Computed values

DFT (r2SCAN) predicts that an O atom (bonded to 2 Ga and 1 Zn at 1.85 to 2.00 Å) in InGaZnO4 (amorphous) (quenched, defect-free, sample ID 6) (remark: such values missed their lab check; a learned potential made the glass) has a quadrupole coupling C_Q of ¹⁷O of 4.79 MHz and a field-gradient asymmetry η of 0.89.